monoclinic Li3Na3Cl4Br2 (C2/m) by GGA-PBEsol -> Debye temperature ΘD from the average sound velocity 300.0 K
HfGeSi2O8 (Pmmm) by MACE-MPA-0 (machine-learned potential) -> Debye temperature ΘD from the average sound velocity 729.0 K
cubic PbSn3F8 (Pm-3m) by PET-MAD-S 1.6 (machine-learned potential) -> Debye temperature ΘD from the average sound velocity 251.6 K
HfTiSiGeO8 (I-4m2) by SevenNet-l3i5 (machine-learned potential) -> Debye temperature ΘD from the average sound velocity 587.5 K
orthorhombic SnWSe4 (Imma) by PET-OMAD-S (machine-learned potential) -> Debye temperature ΘD from the average sound velocity 184.8 K
cubic Na4HF3 (Pm-3m) by rev-vdW-DF2 -> Debye temperature ΘD from the average sound velocity 488.5 K
In2Al2P3As (Cmm2) by r²SCAN -> Debye temperature ΘD from the average sound velocity 367.6 K
Cs4Na3LiSi2O8 (P1) by MACE-MPA-0 (machine-learned potential) -> Debye temperature ΘD from the average sound velocity 204.8 K
orthorhombic Ir3RuO8 (Cmmm) by GGA-PBEsol -> Debye temperature ΘD from the average sound velocity 476.8 K
L10 PtPd by PET-OMat-S (machine-learned potential) -> Debye temperature ΘD from the average sound velocity 224.6 K
cubic PrCdMg2 (Fm-3m) by GGA-PBE -> Debye temperature ΘD from the average sound velocity 213.8 K
tetragonal ZrHfGeSiO8 (I-4) by MACE-MPA-0 (machine-learned potential) -> Debye temperature ΘD from the average sound velocity 564.7 K
tetragonal CdCo2Si (P4/mmm) by GGA-PBE -> Debye temperature ΘD from the average sound velocity 428.2 K
orthorhombic Ga2AsSb (Pmc21) by r²SCAN -> Debye temperature ΘD from the average sound velocity 302.2 K
Cu3Ni (Pm-3m) by GGA-PBEsol -> Debye temperature ΘD from the average sound velocity 383.0 K
hexagonal Zn5Li (P-62m) by PET-MAD-S 1.6 (machine-learned potential) -> Debye temperature ΘD from the average sound velocity 345.3 K
monoclinic GaInP2 (Cm) by PET-MAD-S 1.6 (machine-learned potential) -> Debye temperature ΘD from the average sound velocity 347.9 K
zinc-blende SnSi by GFN1-xTB (tight binding) -> Debye temperature ΘD from the average sound velocity 257.2 K
orthorhombic SnVNb2O8 (Imm2) by SevenNet-0 (machine-learned potential) -> Debye temperature ΘD from the average sound velocity 475.9 K
monoclinic In2ScYN4 (C2/m) by GGA-PBEsol -> Debye temperature ΘD from the average sound velocity 531.3 K
monoclinic SrBaTe2O6 (Pm) by GGA-PBEsol -> Debye temperature ΘD from the average sound velocity 234.3 K
monoclinic VHf3O8 (Cm) by SevenNet-0 (machine-learned potential) -> Debye temperature ΘD from the average sound velocity 350.6 K
Cs2RbTaO8 (I-42m) by LDA -> Debye temperature ΘD from the average sound velocity 201.5 K
Ba3CdFe2O6 (C2/m) by SevenNet-l3i5 (machine-learned potential) -> Debye temperature ΘD from the average sound velocity 351.2 K
Rb2KAuO (P4/mmm) by MACE-MPA-0 (machine-learned potential) -> Debye temperature ΘD from the average sound velocity 156.9 K
orthorhombic Ga2NP (Pmn21) by MACE-MPA-0 (machine-learned potential) -> Debye temperature ΘD from the average sound velocity 361.1 K
zinc-blende GeC by LDA -> Debye temperature ΘD from the average sound velocity 738.9 K
orthorhombic MoNb2N3 (Cmcm) by LDA -> Debye temperature ΘD from the average sound velocity 732.8 K
hexagonal CoRh (P-6m2) by GGA-PBEsol -> Debye temperature ΘD from the average sound velocity 488.9 K
CuAu-ordered InGaSb2 (P-4m2) by PET-OMAD-S (machine-learned potential) -> Debye temperature ΘD from the average sound velocity 211.2 K
Pb2SeS (P4/mmm) by MACE-MPA-0 (machine-learned potential) -> Debye temperature ΘD from the average sound velocity 188.2 K
trigonal NbTaN (P3m1) by GGA-PBEsol -> Debye temperature ΘD from the average sound velocity 459.8 K